{"compound": "amorphous 3:1:1 indium-gallium-zinc oxide", "system": "O atom (bonded to 1 In and 2 Zn; 2.89 Å from the defect) at interstitial H (charge -1; as H on metal; nearest metals In at 1.8 Å, In at 2.0 Å, Ga at 3.2 Å, Zn at 3.3 Å and Ga at 3.5 Å)", "method": "HSE06 on r2SCAN geometries", "remark": "such values missed their lab check; a learned potential made the glass; usually not the lowest form at this charge", "¹⁷O C_Q [MHz]": 5.12}